Compound & Symmetry & Method & Relative energy vs. Immm ordering [meV/atom] \\
\hline
ordered Ge0.75Si0.25O2 & Pmmm, orthorhombic & r2SCAN & 9.277 \\